Computed values

| Compound | Space group | Case | Functional | Remark | Result |
|---|---|---|---|---|---|
| A15 triniobium aluminide | - | Au_Al defect, substituted fraction x = 1/8 | TM | doubtful: it includes the strain energy of another functional's geometry | ΔE_sub 0.1 eV |
| Mn2FeGe | F-43m, No. 216 | (1 1 0)-oriented surface, thickness t = 6.0 Å | r2SCAN meta-GGA | - | N(E) within ~0.2 eV of EF 0.502 states/eV per atom; spin polarization near EF -29.80 %; highest spin magnetic moment among all atomic sites 3.976 μB |
| GeSi7 | P2/c, No. 13 | Vac_Si (q = 0) defect (site 2 of 4), silicon-rich, 32 atoms/cell | DFT (PBEsol) | - | formation enthalpy 3.4 eV |
| Sb2S2Te | R3m | sheet, 2 layers | PBEsol+D3(BJ) | doubtful: the gap is so narrow that the bands may be inverted | effective mass of electrons 0.13 m0 |